1. Hf<sub>2</sub>Si<sub>2</sub>O<sub>5</sub>N<sub>2</sub> (amorphous), reaction Hf-N + H2 → Hf-H + H-N of one molecule with one Hf-N bond, for a single 2.05 Å bond selected for its low transition-state energy, attacked Hf coordinated by 4 O and 1 N, leaving N by 1 Si and 2 Hf at 99° and 122° to that bond: r2SCAN+rVV10 (remark: not checked against measurements; a learned potential made the glass; the search is unsure in glasses with a metal) relative energy ΔE of the reactant complex (free gas + empty glass = 0) 0.43 eV
2. amorphous GeS2, reaction S-S + H2O → S-OH + H-S of one molecule with one S-S bond, at one 2.06 Å bond picked for a low transition state, with the attacked S bonded to 1 S and 1 Ge, and the leaving S to 1 S and 1 Ge at an angle of 100° to the bond: r2SCAN on r2SCAN+rVV10 geometries (remark: not checked against measurements; a learned potential made the glass) relative energy ΔE of the reactant complex (free gas + empty glass = 0) -0.30 eV
3. B-doped silica glass with B/Si = 4/15 (simulated as Si<sub>30</sub>B<sub>8</sub>O<sub>72</sub>), reaction B-O + H2 → B-H + H-O of one molecule with one B-O bond, at a representative 1.36 Å B–O bond, attacked B coordinated by 3 O, leaving O by 1 B and 1 Si, B–O–Si angle 125°: r2SCAN+rVV10 (remark: not checked against measurements; the glass is a bond-switching model) relative energy ΔE of the reactant complex (free gas + empty glass = 0) -0.12 eV
4. InGaZnO<sub>4</sub> (amorphous), reaction Ga-O + NH3 → Ga-NH2 + H-O of one molecule with one Ga-O bond, for one 2 Å Ga–O bond chosen for a low-energy transition state, attacked Ga bonded to 5 O, leaving O bonded to 2 Ga and 2 In at 93°, 100° and 121° to that bond: r2SCAN+rVV10 (remark: not checked against measurements; a learned potential made the glass; other bonds change too; the search is unsure in glasses with a metal) relative energy ΔE of the reactant complex (free gas + empty glass = 0) -0.87 eV
5. P2O5-SiO2 glass with an atomic ratio Si:P of 8:1 (model composition Si<sub>32</sub>P<sub>4</sub>O<sub>74</sub>), reaction Si-O + CH3OH → Si-OCH3 + H-O of one molecule with one Si-O bond, one typical bond, r = 1.61 Å, θ(Si–O–Si) = 132°, nearest neighbors of attacked Si: 4 O, of leaving O: 2 Si: r2SCAN on r2SCAN+rVV10 geometries (remark: not checked against measurements; the glass is a bond-switching model) relative energy ΔE of the reactant complex (free gas + empty glass = 0) -0.26 eV
6. amorphous GeSe2, reaction Ge-Se + H2S → Ge-SH + H-Se of one molecule with one Ge-Se bond, at one 2.44 Å bond picked for a low transition state, with the attacked Ge bonded to 2 Se, and the leaving Se to 2 Ge at an angle of 94° to the bond: r2SCAN on r2SCAN+rVV10 geometries (remark: not checked against measurements; a learned potential made the glass) relative energy ΔE of the reactant complex (free gas + empty glass = 0) 0.20 eV
7. amorphous WO3, reaction W-O + H2O → W-OH + H-O of one molecule with one W-O bond, at one 1.84 Å bond picked for a low product, with the attacked W bonded to 4 O, and the leaving O to 2 W at an angle of 122° to the bond: r2SCAN on r2SCAN+rVV10 geometries (remark: not checked against measurements; a learned potential made the glass; other bonds change too; its cells are open ones, with large voids; the search is unsure in glasses with a metal) relative energy ΔE of the reactant complex (free gas + empty glass = 0) -0.49 eV
8. Si<sub>2</sub>N<sub>2</sub>O (amorphous), reaction Si-N + CH3OH → Si-OCH3 + H-N of one molecule with one Si-N bond, for one representative 1.72 Å Si–N bond, attacked Si coordinated by 4 N, leaving N by 3 Si, at 118° and 128° to the breaking bond: r2SCAN+rVV10 (remark: not checked against measurements; a learned potential made the glass) relative energy ΔE of the reactant complex (free gas + empty glass = 0) 2.65 eV
9. silicon-rich amorphous SiN:H containing 13 at.% hydrogen (modeled as Si<sub>52</sub>N<sub>56</sub>H<sub>16</sub>), reaction Si-H + H2 → Si-H + H2 of one molecule with one Si-H bond, at one 1.49 Å bond picked for a low transition state, with the attacked Si bonded to 1 H, 2 N and 1 Si, and the leaving H to 1 Si: PBE0-D3(BJ) on r2SCAN+rVV10 geometries (remark: not checked against measurements; the glass is a bond-switching model) relative energy ΔE of the reactant complex (free gas + empty glass = 0) -0.15 eV
10. SnO<sub>2</sub> (amorphous), reaction Sn-O + H2O → Sn-OH + H-O of one molecule with one Sn-O bond, single reaction site picked for a low TS: breaking bond 1.93 Å, first shell of attacked Sn 5 O, first shell of leaving O 2 Sn, angle at leaving atom 128°: PBE0-D3(BJ) on r2SCAN+rVV10 geometries (remark: not checked against measurements; a learned potential made the glass; the search is unsure in glasses with a metal) relative energy ΔE of the reactant complex (free gas + empty glass = 0) -0.55 eV
11. GeSe (amorphous), reaction Ge-Se + H2O → Ge-OH + H-Se of one molecule with one Ge-Se bond, scission of one 2.4 Å bond chosen for its low-energy product, with 4 Se around the attacked germanium and 2 Ge subtending 94° at the leaving selenium: r2SCAN on r2SCAN+rVV10 geometries (remark: not checked against measurements; a learned potential made the glass) relative energy ΔE of the reactant complex (free gas + empty glass = 0) 0.03 eV
12. amorphous Nb2O5, reaction Nb-O + H2S → Nb-SH + H-O of one molecule with one Nb-O bond, at one 3.39 Å bond picked for a low transition state, with the attacked Nb bonded to 5 O, and the leaving O to 2 Nb at angles of 113° and 134° to the bond: r2SCAN on r2SCAN+rVV10 geometries (remark: not checked against measurements; a learned potential made the glass; other bonds change too; the search is unsure in glasses with a metal; counted from a lower form of the glass) relative energy ΔE of the reactant complex (free gas + empty glass = 0) 0.13 eV
13. amorphous fluorinated silicon oxide (SiOF) with 7 at.% fluorine (simulation cell Si<sub>36</sub>F<sub>8</sub>O<sub>68</sub>), reaction Si-F + H2S → Si-SH + HF of one molecule with one Si-F bond, for a single 1.58 Å bond judged typical, the attacked silicon binding fluorine at 1.58 Å and three oxygen atoms at 1.61, 1.61 and 1.61 Å, the leaving fluorine binding 1 Si: r2SCAN+rVV10 (remark: not checked against measurements; the glass is a bond-switching model) relative energy ΔE of the reactant complex (free gas + empty glass = 0) 0.73 eV
14. TeO<sub>2</sub> (amorphous), reaction Te-O + H2O → Te-OH + H-O of one molecule with one Te-O bond, single reaction site picked for a low TS: breaking bond 2.11 Å, first shell of attacked Te 4 O, first shell of leaving O 2 Te, angle at leaving atom 125°: r2SCAN+rVV10 (remark: not checked against measurements; a learned potential made the glass) relative energy ΔE of the reactant complex (free gas + empty glass = 0) -0.54 eV
15. amorphous SiBCN with 8% H (modelled as Si28B24N54C8H10), reaction B-C + CH3OH → B-OCH3 + H-C of one molecule with one B-C bond, at one 1.55 Å bond picked as typical, with the attacked B bonded to 2 N and 1 C, and the leaving C to 2 B and 2 Si at angles of 99°, 111° and 118° to the bond: r2SCAN on r2SCAN+rVV10 geometries (remark: not checked against measurements; the glass is a bond-switching model; this glass's gap and easiest reactions may be those of defects) relative energy ΔE of the reactant complex (free gas + empty glass = 0) -0.34 eV
16. amorphous SiO<sub>2</sub> network averaging 1/6 OH group per Si atom (model stoichiometry Si<sub>36</sub>O<sub>75</sub>H<sub>6</sub>), reaction Si-O + CH3OH → Si-OCH3 + H-O of one molecule with one Si-O bond, one typical bond, r = 1.61 Å, θ(Si–O–Si) = 156°, nearest neighbors of attacked Si: 4 O, of leaving O: 2 Si: r2SCAN on r2SCAN+rVV10 geometries (remark: not checked against measurements; the glass is a bond-switching model) relative energy ΔE of the reactant complex (free gas + empty glass = 0) -0.14 eV
17. a-SiOC (9 at.% C, H-free, Si<sub>42</sub>C<sub>10</sub>O<sub>64</sub> supercell), reaction Si-O + CH3OH → Si-OCH3 + H-O of one molecule with one Si-O bond, local geometry of one 1.68 Å bond selected for low product-state energy: target Si linked to 3 O and 1 C, outgoing O to 2 Si with a bridging angle of 125°: PBE0-D3(BJ) on r2SCAN+rVV10 geometries (remark: not checked against measurements; the glass is a bond-switching model) relative energy ΔE of the reactant complex (free gas + empty glass = 0) -0.56 eV
18. amorphous SiOCN with 11% H (modelled as Si40O40N18C10H14), reaction Si-C + HCl → Si-Cl + H-C of one molecule with one Si-C bond, at one 2.03 Å bond picked for a low transition state, with the attacked Si bonded to 1 O, 1 N and 2 C, and the leaving C to 4 Si at angles of 99°, 115° and 116° to the bond: PBE0-D3(BJ) on r2SCAN+rVV10 geometries (remark: not checked against measurements; the glass is a bond-switching model) relative energy ΔE of the reactant complex (free gas + empty glass = 0) -0.57 eV